When a defect pair of Al-site Hf and Al-site Li (Hf<sub>Al</sub>–Li<sub>Al</sub>) in AlN (charge +1, spin 1, about Cs symmetry, nucleus: Al with 4 N at 1.87 to 1.89 Å, 1.89 Å from the atom with the most spin, mean of 2 alike, the lower in isotropic coupling's size of 2 such) is calculated with DD-PBE0 on HSE06 geometries (remark: the isotropic part lacks core polarization), the ²⁷Al Fermi contact coupling A<sub>iso</sub> is -13.7 MHz and the ²⁷Al dipolar hyperfine coupling b (A<sub>∥</sub> = a<sub>iso</sub> + 2b) is 0.59 MHz.
We ran rev-vdW-DF2//r2SCAN+rVV10 on the ligand transfer O* + GeF4 → O-GeF3* + F*, which hands F to a top Mg atom (originally bonded to 5 O) on MgO(100) at zero adsorbate coverage (surface unit cell of 1.41 nm²) (remark: not checked against measurements) and found that its adsorption energy before reaction (negative if bound) is -2.02 eV and its reaction energy ΔE<sub>r</sub> from the isolated reactants to the product is -0.05 eV.
When RhF<sub>6</sub>* + B* → RhF<sub>5</sub>* + BF* over Rh(111) at an B precoverage of 23.8 per nm² (1.01 nm² surface supercell) is calculated with optB88-vdW//rev-vdW-DF2 (remark: the same calculation in rev-vdW-DF2 missed its lab check on clean surfaces' barriers; the surface itself rearranges; the layer rearranges into a lower form than its reference; an adsorbed state may be short-lived; the layer has a lower arrangement that the search missed; the barrier may be too high, as the path starts above the reactants' lowest state; only an estimate, as no saddle converged; further bonds break past the saddle), the energy barrier measured from the isolated adsorbed reactants is 1.88 eV.
When the 11 O atoms (those within 4 Å of the defect) at an O vacancy (charge 0; the missing O was bonded to 2 In and 2 Ga; nearest metals Ga at 1.7 Å, Ga at 1.8 Å, In at 2.0 Å, In at 2.4 Å and In at 3.5 Å) in a-InGaZnO (In:Ga:Zn = 3:2:1) is calculated with r2SCAN meta-GGA (remark: not checked against measurements; a learned potential made the glass; includes a lasting rearrangement of the glass), the site-averaged initial-state O 1s CLBE shift relative to the same sites without the defect is 0.27 eV.
When a near-interface V_Si in the ZrO<sub>2</sub>/SiO<sub>2</sub>/Si(001) gate stack (on the Si side, 7.2 Å from interface 1 (SiO<sub>2</sub> on the top (001) face of Si), site with 4 Si nearest neighbors) is calculated with r2SCAN meta-GGA (remark: one site in one model; the defect moves or rebonds away from this site; not converged with the cell's size; the same calculation in HSE06 missed its lab check), the E<sub>t</sub> − E<sub>v</sub> (-1/-2), Si is 0.56 eV.
When antipolar orthorhombic (Pbca) Hf0.5Zr0.5O2 with Eu on 6.25% of the cation sites and compensating vacancies on 1.56% of the O sites (stress-free, one quasi-random Hf15Zr15Eu2O63 cell) is calculated with r2SCAN meta-GGA (remark: not checked against measurements; 4f levels left out), the theoretical E<sub>g</sub> (counting any defect levels) is 4.0 eV.
When O interstitial near the amorphous HfO<sub>2</sub>/amorphous Al<sub>2</sub>O<sub>3</sub> interface (z = 5.5 Å into a-Al<sub>2</sub>O<sub>3</sub> (z = 0 at interface 1), bonding neighbors: q = +1, 1 Al + 1 O, and q = -2, 3 Al) is calculated with HSE06 hybrid DFT (remark: one site in one model; this method missed its lab check), the isotropic O-17 hyperfine coupling constant of the atom with the largest spin density, charge state -1 is -43.9 MHz.
When an O atom (bonded to 1 In and 2 Ga at 1.83 to 2.16 Å) in amorphous indium-gallium oxide (1:5 In:Ga) (defect-free, melt-quenched sample 4) is calculated with r2SCAN meta-GGA (remark: such values missed their lab check; a learned potential made the glass; the sign means little, as η is near 1), the ¹⁷O quadrupole coupling C_Q (eQV_zz/h) is 3.52 MHz and the EFG tensor asymmetry is 0.98.
When the reaction Hf(MeCp)2(CH3)* → Hf(MeCp)2* + CH3* on Si-terminated HfSi(210) (axes b < c < a) is calculated with optB88-vdW//rev-vdW-DF2 (remark: this method puts whole depositions too far uphill), the ΔE<sub>rxn</sub> (species adsorbed separately) is 0.76 eV.
When an α-In<sub>2</sub>Se<sub>3</sub>-structured GaInSeTe<sub>2</sub> monolayer ordered Te-Ga-Se-In-Te from its bottom face (polarization-flipped form with the fourfold metal on top, at the lattice of the polar form with the fourfold metal at the bottom) is calculated with DFT (PBEsol) (remark: not checked against measurements), the valence band edge referenced to the upper vacuum level is -4.861 eV and the CBM vs. vacuum (top surface) is -4.127 eV.
When Sn-substituted Pca2₁ ZrO<sub>2</sub>, 6.25% of cation sites ((001) film, ε<sub>xx</sub> = ε<sub>yy</sub> = -2%, single SQS cell (Zr<sub>30</sub>Sn<sub>2</sub>O<sub>64</sub>)) is calculated with r2SCAN+rVV10 (remark: not checked against measurements), the lattice parameter a is 5.170 Å, the unit-cell edge b is 4.956 Å and the c-axis lattice parameter is 5.149 Å.
We ran r2SCAN meta-GGA on a Zn atom (with a share of the trapped electrons; neighbours O at 2.06, 2.16, 2.17 and 2.26 Å; nearest metal Ga at 2.60 Å; 1.94 Å from the defect) at an O vacancy holding one H (charge -1; as H on metal; the missing O was bonded to 2 Ga and 1 Zn; nearest metals Ga at 1.4 Å, Zn at 1.9 Å, Ga at 2.3 Å, Ga at 3.0 Å and Zn at 3.4 Å) in glassy InGaZnO<sub>4</sub> (remark: such values missed their lab check; a learned potential made the glass; it may ionize in a larger cell; metals trap two of the electrons, and in HSE06 such forms are almost never as stable as charge +1) and found that its C_Q(⁶⁷Zn) is -14.1 MHz and its EFG tensor asymmetry is 0.78.